Simulation summary

Within B2GP-PLYP-D3(BJ)//ωB97X-D3(BJ), gaseous FeF2(CO)2⁺ (sextet, cation of: dicarbonyldifluoroiron) (remark: a ground state's spin is unsure) is found to have an electronic energy of the quartet relative to the sextet of 0.24 eV.

Within r²SCAN, a defect pair of a carbon dopant on a silicon site and a phosphorus dopant on a silicon site in beta-trisilicon tetranitride (P63/m, #176) (charge 0, C1 symmetry, local vibrational mode: the 3rd highest of 4, mostly of atoms other than the defect's P and C, in a phonon gap) (remark: its lab check passed, but had no case like this) is found to have a harmonic wavenumber of 817 cm-1 and a harmonic wavenumber (¹⁵N in place of ¹⁴N at an N 1.46 Å from the defect's C) of 804 cm-1.

Within HSE06 on r²SCAN+rVV10 geometries, monoclinic (P21/c) Hf0.5Zr0.5O2 with Ge on 6.25% of the cation sites (clamped to the polar phase's (001) plane at +3% biaxial strain, in its own lowest orientation, one quasi-random Hf15Zr15Ge2O64 cell) (remark: not checked against measurements) is found to have a theoretical band gap (counting any defect levels) of 5.3 eV.

the gas-phase reaction MgH2 + NH3 → MgH(NH2) + H2 was studied in PBE0-D3(BJ), where its magnitude of the transition state's imaginary frequency equals 1090 cm-1, its N-H distance in the transition state (breaking bond) equals 1.420 Å, its Mg-H distance in the transition state (breaking bond) equals 1.967 Å, its H-H distance in the transition state (forming bond) equals 0.981 Å and its Mg-N distance in the transition state (forming bond) equals 2.009 Å.

Within CCSD(T)//PBE0-D3(BJ), the gas-phase reaction Ca(OEt)2 → Ca(OH)(OEt) + C2H4 (remark: not checked against measurements) is found to have a reaction enthalpy at 298 K of 52.3 kJ/mol.

Within B2GP-PLYP-D3(BJ)//ωB97X-D3(BJ), the gas-phase dissociative ionization e⁻ + MgH(OMe) → MgH + OCH3⁺ (rearranged) + 2 e⁻ (remark: not checked against measurements) is found to have a thermochemical threshold energy at 0 K of 11.35 eV.

ZnO (wurtzite), Li content 4.17% and Al content 4.17% of cation sites (zero external stress, random alloy modelled by one Zn44Li2Al2O48 SQS) was studied in DFT-LDA (remark: not checked against measurements), where its longitudinal sound speed along c at open circuit equals 6.57 km/s.

Randomly placed Si atoms on V sites in VSi2 (P6222) (12.2 per 100 lattice sites, or 37% of the V sites) was studied in GGA-PBEsol (remark: the lattice partly rebuilt itself on relaxing; not fully relaxed), where its density of states at the Fermi level equals 0.44 states/(eV atom).

the reaction N(CH3)2* → CH3NCH2* + H* on Si-terminated C49-TiSi2(021) (axes a < c < b) was studied in r²SCAN+rVV10//rev-vdW-DF2 (remark: not checked against measurements), where its reaction energy (each species adsorbed separately) equals 0.28 eV.

Within rev-vdW-DF2, SiH3N(CH3)2 adspecies on the Si termination of Mo3Si(110) is found to have a longest Si-H bond length within the adsorbate of 1.71 Å.

Within ωB97M-V//ωB97X-D3(BJ), gaseous BMe(SMe) (name: (methanethiolato)(methyl)boron) (remark: not checked against measurements) is found to have an adiabatic electron affinity of 0.52 eV.

Within r²SCAN, Cu migration by the vacancy mechanism in ZrC (Fm-3m) (on C's site, paired with a vacancy of C) (remark: not checked against measurements; activation energies built on it missed their lab check) is found to have a migration barrier (in all three dimensions) of 3.04 eV and a top of the highest hop in which the guest moves (above the lowest guest-vacancy pair) of 1.37 eV.